crystal; space group; case; functional; remark; result
Pb; Fm-3m; B step (close-packed, with a triangular microfacet) on the (111) surface, unreconstructed, one layer high, from the vicinal (332) surface with terraces 16.1 Å wide; LDA on rescaled PBEsol geometries; "rough, as it depends on the slab's thickness; such dipoles came out smaller than the few measured ones"; step-edge dipole p_step per unit cell along the step (positive if the work function drops) 0.001 D
an isolated pair of neutral Na and Cu atoms; -; lowest electronic state found; scalar-relativistic r²SCAN; -; "energy of the HOMO with the atoms 1.6 Å apart -4.26 eV; energy of the HOMO with the atoms 1.8 Å apart -4.39 eV; energy of the HOMO with the atoms 2 Å apart -4.27 eV; energy of the HOMO with the atoms 2.2 Å apart -4.00 eV"
amorphous SiO2 with 4.1 OH per nm²; -; "reaction Ru(tmm)(CO)3 → Ru(tmm)(CO)2* + CO (Ru(tmm)(CO)3 = tricarbonyl(trimethylenemethane)ruthenium) at a full inhibitor layer of (3-aminopropyl)triethoxysilane (bound by APTES + H* → SiC7H18NO2* + C2H6O; 1.4 per nm²), 1.45 nm² cell, gas at 10 Pa"; transition-state theory on r²SCAN+rVV10; "not checked against measurements; from a constrained structure, not a true saddle; one patch of a glass that a learned potential made; other bonds change too; the slab has a lower form; with estimated vibrations"; "log10 of the site-normalized net reaction rate in s⁻¹ at 150 °C, with competing channels neglected -21.3; log10 of the site-normalized net reaction rate in s⁻¹ at 250 °C, with competing channels neglected -17.6; log10 of the site-normalized net reaction rate in s⁻¹ at 350 °C, with competing channels neglected -15.0"
dissociation of adsorbed MoOCl3 into adsorbed MoOCl2 and Cl on Mo(111); -; -; harmonic transition-state theory on RPBE//rev-vdW-DF2; "it probably has a faster way to split; no saddle, as the path falls straight to the products; a reactant or product has no intact minimum; further bonds break past the saddle"; log10 of the reverse rate constant in s⁻¹ at 300 °C, per site at unit coverages 1.9
211 MAX phase V2AlC; -; -; RPBE + Boltzmann transport; the same calculation in r2SCAN missed its lab check; "a-axis phonon-limited resistivity at 373 K 19.5 μΩ cm; electron-phonon resistivity at 373 K along [001] 72.9 μΩ cm; phonon-limited electrical resistivity at 373 K, averaged over directions 25.8 μΩ cm"
diamond (C); -; H–vacancy complex (H_{i}–V_{C}), charge -1, spin 1, about C3v symmetry, nucleus: C with 3 C at 1.49 to 1.50 Å, with the most spin, mean of 3 alike; PBEsol on HSE06 geometries; -; "isotropic HFCC for ¹³C 94.5 MHz; dipolar part of the ¹³C hyperfine interaction, (A∥ − A_iso)/2 25.1 MHz; site spin magnetisation (Voronoi-cell integration) 0.451 electrons"
one Cu atom on free-standing pristine monolayer 1H-WS2; -; -; RPBE on r²SCAN+rVV10 geometries; the same calculation in r2SCAN+rVV10 missed its lab check; "binding energy at the most stable site, relative to the free atom (positive = bound) 0.54 eV; saddle-point energy for passing through, measured from the free-atom limit 4.50 eV"
amorphous InGaZnO4; -; "Ga atom (bonded to 4 O; 3.73 Å from the defect) at an O vacancy holding two H (charge +2; as one H on metal and a hydroxyl; the missing O was bonded to 1 In and 2 Ga; nearest metals Ga at 1.9 Å, Ga at 2.1 Å, In at 2.3 Å, Zn at 2.9 Å and Zn at 3.1 Å)"; DFT (r2SCAN); "not checked against measurements; a learned potential made the glass; includes a lasting rearrangement of the glass; without the cell's charged background, about 0.2 eV higher per unit of positive charge; with the core hole its sign may differ"; "initial-state chemical shift of the Ga 1s binding energy from its mean in the defect-free film 0.20 eV; change in the atom's initial-state Ga 1s binding energy on introducing the defect 0.06 eV"
gaseous Me2O; -; name: dimethyl ether; ωB97M-V//ωB97X-D3(BJ); -; energy of the relaxed cation relative to the cation at the neutral geometry -0.19 eV
pair of neutral Al atoms in vacuum; -; lowest-energy state found, with respect to the isolated atoms; scalar-relativistic ωB97M-V; not checked against measurements; "interaction potential at an internuclear distance of 0.1 Å 12489.5 eV; interaction potential at an internuclear distance of 0.125 Å 8770.5 eV; interaction potential at an internuclear distance of 0.15 Å 6474.1 eV; interaction potential at an internuclear distance of 0.2 Å 3829.8 eV; interaction potential at an internuclear distance of 0.25 Å 2414.1 eV; interaction potential at an internuclear distance of 0.3 Å 1602.9 eV"
monoclinic ZrO2; P21/c; substitutional Ru on the Zr site, ground-state configuration in each charge state; hybrid DFT (HSE06); "the supercell may bias an open shell's anisotropy; not checked against measurements"; "rate of change of formation energy with (001) in-plane biaxial tensile strain at charge 0 114 meV/%; strain derivative of the defect formation energy under uniaxial tension along [100], charge state 0 18 meV/%"
bare MgO(100); -; reaction Mg(tfac)2* + 2 H* (on O) → Mg vacancy holding 2 H + Mg(tfac)2(g) (tfac = trifluoroacetylacetonate) at a top Mg atom (originally bonded to 5 O), 1.41 nm² cell; r²SCAN+rVV10; "not checked against measurements; a state may be metastable; crowded by its periodic images"; E_des of the etch product 2.92 eV